formula  space group  system  method  remark  result
a-Si<sub>2</sub>N<sub>2</sub>O with coverages of 1.7 nm⁻² for NH<sub>2</sub>, 3.4 nm⁻² for OH and 3.4 nm⁻² for NH  -  etch step (*NH)2(*O)Si(OH) + HCl(g) → (*NH)2SiCl(OH) + *OH (HCl breaking the Si-O back bond), at the Si atom initially bonded to two O (1.62, 1.66 Å) and two N (1.70, 1.73 Å), 1.66 Å bond cleaved, 1.18 nm² surface cell  RPBE//r2SCAN+rVV10  r2SCAN+rVV10 missed its lab check on barriers; a higher saddle may lie on the way; its edge-sharing tetrahedra may be unusually reactive; one patch of a glass that a learned potential made; one site of one small amorphous model; the saddle covers only a later part of the step; the saddle covers only part of the step; the surface is metastable, as it has a lower form  reverse activation energy 1.20 eV
thermal (non-plasma) ALD of MoSi<sub>2</sub> on the Mo/Si-terminated tetragonal MoSi<sub>2</sub>(110) surface, MoCl<sub>5</sub> first, then SiH<sub>3</sub>N(CH<sub>3</sub>)<sub>2</sub>  -  doses: 10 Pa for 2 s then 100 Pa for 10 s, with 5 s purges  a mean-field microkinetic model on optB88-vdW//rev-vdW-DF2 (worse than guessing on published processes)  this model missed its lab check; some by-products' volatility is assumed; saturation is unsure, as dense layers rebuild the surface; no growth of MoSi2; that may be false, as this functional puts deposition too far uphill; the amount may depend on the film's assumed reach  net Mo GPC at 100 °C 0.00 atoms/nm²; net Si GPC at 100 °C 0.00 atoms/nm²
a free-standing (001) film of 4 cation layers cut from non-polar orthorhombic (Pbcn) Hf0.5Zr0.5O2  -  indexed on a 5.0 × 5.7 × 5.2 Å cell, Hf and Zr in alternate planes, bare  HSE06 on r2SCAN+rVV10 geometries  not checked against measurements; it may have no barrier to the lower form; only metastable  surface energy (mean of both faces) 1.57 J/m2; excess energy over the monoclinic bulk crystal (space group P21/c) 774.4 meV per cation; absolute value of the vacuum-level discontinuity across the film 0.00 eV
bare β-Si3N4(0001)  -  C atom (bonded to 3 H and C; 3.3 Å above the adsorbate-free surface's top heavy atom; one of 5 alike) of intact adsorbed SiH2(NHtBu)2, coverage 0.67 per nm²  HSE06 ΔSCF on r2SCAN+rVV10 geometries  not checked against measurements; the surface is metastable, as it has a lower form; partly dissociated, with a bond stretched by over 18%; at best metastable, as a reacted form is lower  core-level C 1s binding-energy shift (relative to C bonded to 3 H and C in gaseous SiH2(NHtBu)2) 0.39 eV
gas-phase TS for protolytic formation of MoF<sub>4</sub>I<sub>2</sub> from MoF<sub>5</sub>I and HI with release of HF  -  reaction path with 2S+1 = 1  ωB97X-D3(BJ)  -  absolute frequency of the imaginary mode 789 cm-1; sum of Hirshfeld charges on the atoms of the first reactant -0.05 e
monoclinic gallium(III) oxide  -  iron-for-gallium substitution, Ga octahedral site, q=+1, 2 unpaired spins, no phonon scattering by free carriers, 1E20 cm-3  r2SCAN + T-matrix and Boltzmann transport  this method missed its lab check on dopants that give free carriers; the defect's scattering is probably a little low; leaves out scattering by the defect's spin or reorientation; the change in the bonds probably reaches beyond the atoms calculated; the longest shear waves are probably too slow  mean phonon scattering rate at 1 THz due solely to defect-induced IFC changes 0.078 ns⁻¹
clean Al(111)  -  band of the skeletal bend at C bonded to Mo and O (mixed with the skeletal bend at Mo bonded to three Al and five C; the 2nd highest in wavenumber of 4 such; 4 modes per cell) at the reacting site after the step Mo(CO)6 → Mo(CO)5* + CO*, 1.1 nm² supercell  rev-vdW-DF2  not checked against measurements; the product may have lower forms  integrated IR absorption intensity per cell, polarised along the surface normal 2.7 km/mol
the gas-phase silylation NiCl2 + SiHCl3 → Ni(SiCl3)Cl + HCl  -  -  PBE0-D3(BJ)//ωB97X-D3(BJ)  not checked against measurements; the saddle lies below the separated products  transition-state enthalpy relative to the separated reactants at 298 K for the triplet pathway 90.3 kJ mol⁻¹
amorphous TiO2  -  reaction Ti-O + CH3OH → Ti-OCH3 + H-O of one molecule with one Ti-O bond, at one 1.93 Å bond picked for a low product, with the attacked Ti bonded to 5 O, and the leaving O to 2 Ti at an angle of 155° to the bond, with the molecule beside it, before it reacts  r2SCAN+rVV10  a learned potential made the glass; other bonds change too  distance of the departing oxygen atom from the attacked titanium atom 1.91 angstrom; Ti–O distance (attacked atom to the molecule's O) 2.37 angstrom; r(O_mol···H_transferred) 0.97 angstrom; O(leaving)–H(transferred) distance 4.22 angstrom
pyridine adsorbed on α-cristobalite SiO2(101) with 4.9 NH2 per nm²  -  associative (non-dissociative) adsorption at 0.61 nm⁻²  RPBE-D3//r2SCAN+rVV10  not checked against measurements; the surface is metastable, as it has a lower form  adsorption energy, defined as E(adsorbate/surface) − E(surface) − E(free adsorbate) -0.55 eV
near-interface V_Si in the pseudomorphic Si/Si<sub>0.75</sub>Ge<sub>0.25</sub>(001) heterostructure  -  site with 4 bonded Si neighbours, 2.0 Å into Si from interface 1  HSE06 hybrid DFT  one site in one model; one charge is only metastable; a nearby site is lower; a lower state of another sort isn't counted; this method missed its lab check  optical (vertical) defect level for charge +2 → +1, referenced to the valence band edge of Si<sub>0.75</sub>Ge<sub>0.25</sub> -0.04 eV; reorganisation energy released in charge state +1 after vertical charge transition from +2 0.16 eV; total mass-weighted displacement, +2/+1 4.8 amu^½ Å
a single Ni adatom on two layers of pseudomorphic Ni on Ru(0001)  -  -  transition-state theory on PBEsol  not checked against measurements; it's partly embedded in the top layer; the added element's arrangement is assumed; the prefactor is assumed, and may be tenfold off  per-path rate constant for adatom exchange with a surface atom at 25 °C 1.2e+11 s⁻¹; per-path rate constant for adatom exchange with a surface atom at 100 °C 3.4e+11 s⁻¹
bare Si(111), with adatoms and rest atoms (2×2)  -  etch step SF4(g) → F (on 1 Si) + SF3 (on 1 Si) (SF4 breaking its S-F bond), 1.54 nm² cell  rev-vdW-DF2//r2SCAN+rVV10  not checked against measurements  adsorption energy before reaction (negative if bound) -0.64 eV; reaction energy from the separated reactants to the product -3.68 eV
CO<sub>2</sub> adsorbed on Rh(211) with an O precoverage of 7.5 nm⁻²  -  1.07 nm² surface supercell  rev-vdW-DF2  -  net Bader charge of the adsorbate -0.01 e; Δφ on adsorption -0.05 eV; harmonic ν<sub>max</sub> of the adsorbate 2330 cm-1
the reaction Ir(cod)(Cp)* + O* → Ir(Cp)* + cyclo[CH(O)CH2CH2CHCHCH2CH2CH]* on Ir(211)  -  cod: 1,5-cyclooctadiene  optB88-vdW//rev-vdW-DF2  this method puts whole depositions too far uphill; an adsorbate's ring lies on the surface, and has nearly left its metal  ΔE<sub>r</sub> (each adsorbed species calculated separately) -0.70 eV
cristobalite-like germanium diselenide  I-42d, no. 122  tantalum interstitial  DD-RSH-CAM  a lower state may be missing; spin-orbit coupling matters here, and is left out; less sure for a partly filled d or f shell; a charge may not be stable; an unsure finite-size correction; this method missed its lab check  transition level ε(-5/-4) measured from the VBM 2.76 eV; transition level ε(-5/-4) measured down from the CBM 0.09 eV
a-InGaZnO (In:Ga:Zn = 1:4:1)  -  O atom (bonded to 2 Ga and 1 Zn; 2.94 Å from the defect) at an O vacancy holding one H (charge -1; as H on metal; the missing O was bonded to 1 In, 2 Ga and 1 Zn; nearest metals Zn at 2.1 Å, In at 2.2 Å, Ga at 2.2 Å, Ga at 2.8 Å and Zn at 3.1 Å)  LAK on r2SCAN geometries  such values missed their lab check; a learned potential made the glass; it may ionize in a larger cell; metals trap two of the electrons, and in HSE06 such forms are almost never as stable as charge +1  ¹⁷O C_Q 4.50 MHz
m-hafnia  -  pair made of a copper interstitial and a scandium-for-hafnium substitution, net magnetization 1 μB (q = -1), 0 μB (q = -2)  HSE06 hybrid DFT  one charge is never the lowest (negative U)  transition level ε(-2/-1) measured from the VBM 4.90 eV; transition level ε(-2/-1) measured down from the CBM 0.82 eV
Nb  Im-3m  Bi migration by the vacancy mechanism, on Nb's site, paired with a vacancy of Nb  r2SCAN meta-GGA  -  Q<sub>B</sub>(Bi, TS) from Bader charge analysis -0.89 e; Bi magnetic moment at the saddle point 0 μ_B; defect relaxation volume in the saddle-point configuration -2.0 Å^3; shortest Bi-Nb interatomic distance at the saddle point 2.94 angstrom
amorphous InGaZnO<sub>4</sub> with 6.9 OH/nm²  -  band of the antisymmetric Ga-O stretch of O bonded to three Ga and Zn (mixed with the Zn-O stretch of O bonded to three Ga and Zn; one mode per cell) at the reacting site before the step O-GaMe2* + H2O → O-GaMe(OH)* + CH4 (earlier: GaMe3 binds at O-H and loses Me as CH4), 1.2 nm² supercell  r2SCAN+rVV10  one small patch, and a learned potential made the glass; less sure, as it couples to atoms that were held  proportion of the band due to the named motion 42 %
magnesia (MgO)  -  pair made of a nitrogen-for-oxygen substitution and a nitrogen-for-oxygen substitution, charge -1, spin 1/2, about D2h symmetry, nucleus: Mg with 1 N at 2.09 Å and 5 O at 2.12 to 2.14 Å, 2.09 Å from the atom with the most spin, mean of 4 alike  PBEsol on HSE06 geometries  -  ²⁵Mg NQCC -7.04 MHz; spin-up minus spin-down electron count in the atom's Voronoi cell -0.001 electrons
a shorted capacitor of wurtzite Ga0.67Sc0.33N (0001) between C-ended TaC(111) electrodes  -  8 cation planes thick, ordered alloy with zigzag chains of the rarer cation, rock-salt TaC strained to fit the film, abrupt single-domain model  LDA on r2SCAN+rVV10 geometries  not checked against measurements  out-of-plane E-field in the film (negative if depolarizing) 1.5 MV/cm
O on N's site with added H near the interface of Al2O3 on GaN(0001)  -  N-face GaN(000-1)/Al<sub>2</sub>O<sub>3</sub>, interface no. 2, 6.2 Å on the GaN side  HSE06 hybrid DFT  one site in one model; not checked against measurements  energy required to remove the H atom to a free neutral atom at fixed defect charge +1 -0.65 eV
amorphous Ga-Zn oxide (Ga:Zn = 1:2)  -  O atom (neighbours Ga at 1.83 Å (which has 4 O), Ga at 1.84 Å (4 O), Zn at 2.13 Å (4 O); 3.5 Å from the defect) at an O vacancy (charge +2; the missing O was bonded to 1 Ga and 2 Zn; nearest metals Ga at 1.9 Å, Zn at 2.6 Å, Zn at 3.0 Å, Ga at 3.0 Å and Zn at 3.6 Å)  r2SCAN meta-GGA  such values missed their lab check; a learned potential made the glass  ¹⁷O C_Q 5.39 MHz; η (EFG) 0.62
wurtzite GaN  P63mc  Zn on Ga's site next to a vacancy of N, charge +1, spin 1/2, about Cs symmetry, nucleus: Ga with 4 N at 1.93 to 2.00 Å, 5.28 Å from the atom with the most spin, mean of 2 alike  HSE06 hybrid DFT  this charge is never the stable one; rough, as it's sensitive to the k-mesh; the isotropic part lacks core polarization  ⁶⁹Ga isotropic hyperfine coupling 19.0 MHz; Ga-69 dipolar hyperfine constant A<sub>dip</sub> (A∥ = A<sub>iso</sub> + 2A_dip) 1.65 MHz
a free-standing (001) film of 6 cation layers cut from polar orthorhombic (Pca21) ZrO2  -  polar axis c, 1×2 cell, with 2 × (OH⁻ added on the positive face and H⁺ added on the negative face), doped with 2 In for Zr and 1 O vacancy per 53 Å² cell, dopants in the middle layers  r2SCAN+rVV10  not checked against measurements; includes a rearrangement of a face; sensitive to the arrangement of H; its sign can depend on which middle layer the dopants took  dopant-induced shift in the vacuum-level step ΔE<sub>vac</sub> (P+ surface minus P− surface) -1.35 eV
monoclinic zirconium dioxide  -  pair made of an yttrium-for-zirconium substitution and a fluorine-for-oxygen substitution, lowest-energy structure taken separately for each charge  HSEsol  the supercell may bias an open shell's anisotropy; not checked against measurements  lowest eigenvalue of the elastic dipole tensor in charge state +1, with the Fermi level at the VBM (positive for lattice expansion) 2.9 eV; intermediate principal value of the elastic dipole tensor (positive = expansive) for charge state +1, Fermi level at the VBM 8.3 eV; maximum principal elastic dipole, charge +1, E<sub>F</sub> − E<sub>VBM</sub> = 0 (positive for expansion) 8.7 eV
clean GaAs(110)  -  C atom (bonded to O and 2 C; one of 2 alike) of intact adsorbed acetylacetone (enol), 0.74 nm⁻² coverage  PBEsol ΔSCF on r2SCAN+rVV10 geometries  not checked against measurements; less sure, as electrons probably drifted into a level that the hole pulls down  ΔBE of C 1s with respect to C bonded to O and 2 C in isolated acetylacetone (C-O 1.25 Å, C-C 1.43 to 1.50 Å) -1.13 eV
Y interstitial in a-Si<sub>3</sub>N<sub>4</sub>  -  charge state +2, E<sub>F</sub> at midgap, averaged over the lowest-energy site of each cell  r2SCAN meta-GGA  not checked against measurements; a learned potential made the glass; the guest binds to a flaw of the glass in some cells; charge or spin leaves the guest in some cells; the glass settled further in some cells  solution energy referenced to bulk Y -0.82 eV
heavily doped InAs (F-43m) with 3.12% substitution of As by Cl ([Cl] = 5.6×10²⁰ cm⁻³)  -  periodic array of neutral dopants, at the undoped r2SCAN+rVV10 lattice, site symmetry mm2, no spin-orbit coupling  LAK on r2SCAN geometries  not checked against measurements; the host is distorted throughout the cell  doping-induced valence band edge shift (aligned at the host cores) -0.046 eV; VBM spectral weight 87 %; Cl character at the top of the valence band 0.7 %; conduction-band shift ΔE<sub>c</sub> relative to the undoped crystal, aligned at the host cores 0.218 eV; CBM spectral weight 71 %; CBM weight on Cl 0.7 %
layered hexagonal AlN alloyed with Zn and Si (16.7% and 16.7% of the cation sublattice, respectively), flat layers imposed  -  in-plane cell vectors of the wurtzite phase's (0001) plane scaled by -2% biaxial strain, one special quasi-random Al<sub>32</sub>Zn<sub>8</sub>Si<sub>8</sub>N<sub>48</sub> cell  DFT (PBEsol)  not checked against measurements  a lattice parameter 3.043 angstrom; c 4.883 angstrom
SiHF<sub>2</sub>* on Si/Ti-terminated Ti<sub>5</sub>Si<sub>3</sub>(0001)  -  -  rev-vdW-DF2  this method missed its lab check; the program warned about an electronic state  formation energy E<sub>f</sub> with respect to gaseous HF, SiH<sub>4</sub> and H<sub>2</sub> -4.34 eV